First-principles data

RPBE gives Cl substituting for Ru at the Σ3 (112)[1-10] symmetric tilt grain boundary in CsCl-type RuAl (one solute atom per 0.87 nm²) (remark: not checked against measurements) a segregation energy at the most stable site, relative to a substitutional site in bulk RuAl (negative = favorable segregation) of -0.83 eV.
r2SCAN gives Ti substituting for Ru at the coincidence interface of RuAl(110) with Ti-terminated TiN(111) (substituting on the most compressed Ru site, one solute atom per 1.64 nm², matched at 13:21 surface cells, rotated by 11.3°, TiN strained by 1.7% and -1.2%) (remark: not checked against measurements; an idealized interface, with no sites tried inside the TiN) an energy of the segregated solute minus that of the solute on a substitutional site in bulk RuAl of 0.29 eV.